Simulation summary

- rutile germanium dioxide, oxygen divacancy (Vac_O–Vac_O), charge +1, spin 1/2, about C2h symmetry, nucleus: O with 3 Ge at 1.85 to 1.95 Å, 3.14 Å from the atom with the most spin, mean of 4 alike: HSE06 isotropic ¹⁷O hyperfine coupling a -10.5 MHz, axial ¹⁷O hyperfine coupling b (A∥ = a + 2b) -1.91 MHz, quadrupole coupling eQVzz/h of ¹⁷O 7.34 MHz, field-gradient asymmetry η 0.24, net spin on the atom (in its Voronoi cell) 0.016 electrons, net s spin on the atom (in its PAW sphere) 0.001 electrons
- (101) face of α-cristobalite (SiO2) bearing 4.9 single silanols (≡Si–OH) per square nanometre, reaction O-AlMeCl* + H → O-AlCl(CH2)* + H2 (hydrogen abstraction by a radical; following O-H* + AlMe2Cl → O-AlMeCl* + CH4; the grafted Al is bonded to one O and one OH of the surface), 1.63 nm² supercell: HSE06-D3(BJ)//r²SCAN+rVV10 (remark: not checked against measurements) reaction energy (from the separated reactants to the separated products) 0.00 eV, reaction energy (from the separated reactants to the adsorbed products, before desorption) -0.11 eV, desorption energy of the gaseous product 0.11 eV
- 4H-silicon carbide (P6_3mc, hexagonal), hydrogen–scandium complex (H_i–Sc_Si), 4H polytype, charge 0, on the Si site with 4 C at 1.88 to 1.89 Å, atom: C with 1 H at 1.08 Å, 3 Si at 1.90 to 1.91 Å and 1 Sc at 2.16 Å, 1.1 Å from the defect: r²SCAN ΔSCF (remark: such values missed their lab check; it made C-H's shift too negative) core-level C 1s binding-energy shift (relative to the same site in the perfect crystal) 0.59 eV, core-level C 1s binding-energy shift (relative to the mean over C's sites in the perfect crystal) 0.57 eV
- N migration (inward) at NiAl(100) (Al termination), 1.5 N atoms per nm², from the lowest-energy adsorption site to the lowest-energy subsurface site at depth ≤ 2.15 Å: BEEF-vdW + harmonic transition-state theory on rescaled rev-vdW-DF2 geometries and vibrations (remark: not checked against measurements) log10 of the rate constant in s⁻¹ (200 °C) -12.8, log10 of the rate constant in s⁻¹ (300 °C) -8.3, log10 of the rate constant in s⁻¹ (400 °C) -5.2